Simulation summary

DFT-PBEsol gives KLiPdCl6 (space group P312, trigonal) an elastic modulus C13 of 10.29 GPa, an elastic modulus C33 of 18.92 GPa, an elastic modulus C44 of 6.93 GPa, a ν (Hill average) of 0.307, a longitudinal acoustic velocity (polycrystalline average) of 3.065 km s⁻¹ and a vt (polycrystal) of 1.616 km s⁻¹.
DFT-PBEsol gives FePt4Zn (space group P4/mmm, tetragonal) an elastic modulus C13 of 187.0 GPa, an elastic modulus C33 of 316.7 GPa, an elastic modulus C44 of 96.82 GPa, a largest single-site spin moment (m_max) of 2.969 μB, a ν (Hill average) of 0.336 and a longitudinal acoustic velocity (polycrystalline average) of 4.501 km s⁻¹.
DFT-PBEsol gives Co6PdNi (space group P3m1, trigonal) an elastic modulus C13 of 133.2 GPa, an elastic modulus C33 of 417.9 GPa, an elastic modulus C44 of 88.77 GPa, a largest single-site spin moment (m_max) of 1.798 μB, a ν (Hill average) of 0.305 and a longitudinal acoustic velocity (polycrystalline average) of 6.144 km s⁻¹.
HISS predicts that Ti2Pt2GeSi (space group R3m, rhombohedral) has an elastic modulus C13 of 118.7 GPa, an elastic modulus C33 of 332.7 GPa, an elastic modulus C44 of 73.14 GPa and a ν (Hill average) of 0.311.
DFT-PBEsol predicts that LaYBi2 (space group R-3m, rhombohedral) has an elastic modulus C13 of 44.21 GPa, an elastic modulus C33 of 79.19 GPa, an elastic modulus C44 of 46.79 GPa, a ν (Hill average) of 0.273, a longitudinal acoustic velocity (polycrystalline average) of 3.423 km s⁻¹ and a vt (polycrystal) of 1.912 km s⁻¹.
DFT-PBEsol gives Co4Cu (space group R-3m) an elastic modulus C13 of 113.9 GPa, an elastic modulus C33 of 415.5 GPa, an elastic modulus C44 of 85.23 GPa, a largest single-site spin moment (m_max) of 1.645 μB, a ν (Hill average) of 0.299 and a longitudinal acoustic velocity (polycrystalline average) of 6.204 km s⁻¹.
DFT-PBEsol predicts that ordered Mg0.5Zn0.5Pd (space group P4/mmm, tetragonal) has an elastic modulus C13 of 119.0 GPa, an elastic modulus C33 of 144.8 GPa, an elastic modulus C44 of 81.07 GPa, a ν (Hill average) of 0.333, a longitudinal acoustic velocity (polycrystalline average) of 4.773 km s⁻¹ and a vt (polycrystal) of 2.389 km s⁻¹.
DFT-PBEsol predicts that ordered Zr0.5Ti0.5Fe (space group P4/mmm, tetragonal) has an elastic modulus C13 of 116.3 GPa, an elastic modulus C33 of 344.3 GPa, an elastic modulus C44 of 53.89 GPa, a ν (Hill average) of 0.327, a longitudinal acoustic velocity (polycrystalline average) of 6.167 km s⁻¹ and a vt (polycrystal) of 3.130 km s⁻¹.
DFT-PBEsol gives Fe3GaSi2 (space group P6/mmm, hexagonal) an elastic modulus C13 of 90.29 GPa, an elastic modulus C33 of 310.1 GPa, an elastic modulus C44 of 93.66 GPa, a largest single-site spin moment (m_max) of 1.435 μB and a ν (Hill average) of 0.256.
DFT-PBEsol gives NaLiTa2S4 (space group P-3m1, trigonal) an elastic modulus C13 of 41.91 GPa, an elastic modulus C33 of 141.2 GPa, an elastic modulus C44 of 48.34 GPa, a ν (Hill average) of 0.225, a longitudinal acoustic velocity (polycrystalline average) of 5.045 km s⁻¹ and a vt (polycrystal) of 3.004 km s⁻¹.
DFT-PBEsol predicts that Y2SiSe (space group R-3m) has an elastic modulus C13 of 52.78 GPa, an elastic modulus C33 of 121.0 GPa, an elastic modulus C44 of 64.93 GPa, a ν (Hill average) of 0.259, a longitudinal acoustic velocity (polycrystalline average) of 5.092 km s⁻¹ and a vt (polycrystal) of 2.903 km s⁻¹.
DFT-PBEsol gives Rh2Pd (space group I4/mmm, tetragonal) an elastic modulus C13 of 201.1 GPa, an elastic modulus C33 of 358.7 GPa, an elastic modulus C44 of 148.8 GPa, a ν (Hill average) of 0.300, a longitudinal acoustic velocity (polycrystalline average) of 5.783 km s⁻¹ and a vt (polycrystal) of 3.091 km s⁻¹.
DFT-PBEsol predicts that ordered Rb0.8K0.2I (space group I4/mmm, tetragonal) has an elastic modulus C13 of 3.00 GPa, an elastic modulus C33 of 27.72 GPa, an elastic modulus C44 of 2.89 GPa, a ν (Hill average) of 0.292, a longitudinal acoustic velocity (polycrystalline average) of 2.278 km s⁻¹ and a vt (polycrystal) of 1.234 km s⁻¹.
DFT-PBEsol predicts that Hf3Cr2N5 (space group I4/mmm, tetragonal) has an elastic modulus C13 of 119.3 GPa, an elastic modulus C33 of 533.9 GPa, an elastic modulus C44 of 120.5 GPa, a largest single-site spin moment (m_max) of 2.375 μB, a ν (Hill average) of 0.241 and a longitudinal acoustic velocity (polycrystalline average) of 6.407 km s⁻¹.
DFT-PBEsol predicts that Mg2InSbO6 (space group R3) has an elastic modulus C13 of 94.92 GPa, an elastic modulus C33 of 248.3 GPa, an elastic modulus C44 of 78.51 GPa and a ν (Hill average) of 0.281.
DFT-PBEsol predicts that Nb2Mn3Ge (space group R-3m, rhombohedral) has an elastic modulus C13 of 148.0 GPa, an elastic modulus C33 of 397.1 GPa, an elastic modulus C44 of 101.5 GPa, a largest single-site spin moment (m_max) of 1.085 μB and a ν (Hill average) of 0.309.
DFT-PBEsol gives AuAg2In (space group P-3m1) an elastic modulus C13 of 87.69 GPa, an elastic modulus C33 of 163.6 GPa, an elastic modulus C44 of 30.44 GPa, a ν (Hill average) of 0.410, a longitudinal acoustic velocity (polycrystalline average) of 3.288 km s⁻¹ and a vt (polycrystal) of 1.285 km s⁻¹.
DFT-PBEsol predicts that ordered Ba0.5Sr0.25Ca0.25 (space group P4mm, tetragonal) has an elastic modulus C13 of 9.60 GPa, an elastic modulus C33 of 15.87 GPa, an elastic modulus C44 of 12.11 GPa and a ν (Hill average) of 0.273.
DFT-PBEsol predicts that Mn4CoPd2Ni (space group I4/mmm) has an elastic modulus C13 of 151.3 GPa, an elastic modulus C33 of 203.8 GPa, an elastic modulus C44 of 113.0 GPa, a largest single-site spin moment (m_max) of 3.639 μB, a ν (Hill average) of 0.329 and a longitudinal acoustic velocity (polycrystalline average) of 5.434 km s⁻¹.
DFT-PBEsol gives MnNi2 (space group I4_1/amd, tetragonal) an elastic modulus C13 of 148.8 GPa, an elastic modulus C33 of 269.0 GPa, an elastic modulus C44 of 131.2 GPa, a largest single-site spin moment (m_max) of 3.088 μB, a ν (Hill average) of 0.288 and a longitudinal acoustic velocity (polycrystalline average) of 6.066 km s⁻¹.
DFT-PBEsol predicts that PbVAsO6 (space group P312) has an elastic modulus C13 of 61.02 GPa, an elastic modulus C33 of 116.7 GPa, an elastic modulus C44 of 42.82 GPa, a ν (Hill average) of 0.320, a longitudinal acoustic velocity (polycrystalline average) of 5.238 km s⁻¹ and a vt (polycrystal) of 2.694 km s⁻¹.
DFT-PBEsol gives TiVO4 (space group I4_1md, tetragonal) an elastic modulus C13 of 144.6 GPa, an elastic modulus C33 of 371.4 GPa, an elastic modulus C44 of 110.5 GPa, a largest single-site spin moment (m_max) of 0.786 μB, a ν (Hill average) of 0.298 and a longitudinal acoustic velocity (polycrystalline average) of 8.845 km s⁻¹.
DFT-r2SCAN gives CoPt4Ni (space group P4/mmm, tetragonal) an elastic modulus C13 of 189.0 GPa, an elastic modulus C33 of 311.3 GPa, an elastic modulus C44 of 113.6 GPa, a largest single-site spin moment (m_max) of 2.250 μB, a ν (Hill average) of 0.320 and a longitudinal acoustic velocity (polycrystalline average) of 4.584 km s⁻¹.
DFT-PBEsol predicts that FrLiMgTe2 (space group I-4m2, tetragonal) has an elastic modulus C13 of 12.49 GPa, an elastic modulus C33 of 28.27 GPa, an elastic modulus C44 of 12.41 GPa, a ν (Hill average) of 0.236, a longitudinal acoustic velocity (polycrystalline average) of 2.693 km s⁻¹ and a vt (polycrystal) of 1.583 km s⁻¹.
DFT-PBEsol predicts that Ti5Co7 (space group P-3m1, trigonal) has an elastic modulus C13 of 145.7 GPa, an elastic modulus C33 of 344.2 GPa, an elastic modulus C44 of 57.06 GPa, a largest single-site spin moment (m_max) of 0.850 μB, a ν (Hill average) of 0.321 and a longitudinal acoustic velocity (polycrystalline average) of 6.560 km s⁻¹.
DFT-PBEsol predicts that Fe4Pd4Ni (space group I4/mmm, tetragonal) has an elastic modulus C13 of 180.0 GPa, an elastic modulus C33 of 226.4 GPa, an elastic modulus C44 of 83.65 GPa, a largest single-site spin moment (m_max) of 2.891 μB, a ν (Hill average) of 0.377 and a longitudinal acoustic velocity (polycrystalline average) of 5.134 km s⁻¹.
rVV10 predicts that V3CrSe8 (space group R-3m, rhombohedral) has an elastic modulus C13 of 13.06 GPa, an elastic modulus C33 of 54.33 GPa, an elastic modulus C44 of 6.83 GPa, a largest single-site spin moment (m_max) of 2.264 μB and a ν (Hill average) of 0.267.
DFT-PBEsol predicts that GaAl3P3Sb (space group R3m, rhombohedral) has an elastic modulus C13 of 40.97 GPa, an elastic modulus C33 of 145.4 GPa, an elastic modulus C44 of 36.78 GPa, a ν (Hill average) of 0.269 and a Vickers hardness HV from an empirical formula of 6.218 GPa.
DFT-PBEsol gives BaGeP2 (space group I-42d, tetragonal) an elastic modulus C13 of 29.01 GPa, an elastic modulus C33 of 53.29 GPa, an elastic modulus C44 of 19.39 GPa, a ν (Hill average) of 0.298, a longitudinal acoustic velocity (polycrystalline average) of 4.269 km s⁻¹ and a vt (polycrystal) of 2.288 km s⁻¹.
DFT-PBEsol predicts that ordered ZrIn0.5Al0.5 (space group I4/mmm, tetragonal) has an elastic modulus C13 of 86.54 GPa, an elastic modulus C33 of 152.0 GPa, an elastic modulus C44 of 93.18 GPa, a ν (Hill average) of 0.291, a longitudinal acoustic velocity (polycrystalline average) of 5.144 km s⁻¹ and a vt (polycrystal) of 2.793 km s⁻¹.
DFT-PBEsol gives Zr2AgIn (space group P4/mmm, tetragonal) an elastic modulus C13 of 97.60 GPa, an elastic modulus C33 of 156.2 GPa, an elastic modulus C44 of 77.09 GPa, a ν (Hill average) of 0.319, a longitudinal acoustic velocity (polycrystalline average) of 4.550 km s⁻¹ and a vt (polycrystal) of 2.347 km s⁻¹.
DFT-PBEsol gives Cs2SnCl3Br (space group I4mm) an elastic modulus C13 of 8.17 GPa, an elastic modulus C33 of 31.78 GPa, an elastic modulus C44 of 3.74 GPa, a ν (Hill average) of 0.325, a longitudinal acoustic velocity (polycrystalline average) of 2.740 km s⁻¹ and a vt (polycrystal) of 1.394 km s⁻¹.